DFT results

ZrPdAuTl in F4̄3m, no. 216
functional: DFT (PBEsol)
average volume per atom: 18.6 A^3/atom

Ca₂Ir₂Al in Immm, no. 71
functional: MACE-MPA-0 (machine-learned potential)
average volume per atom: 20.7 A^3/atom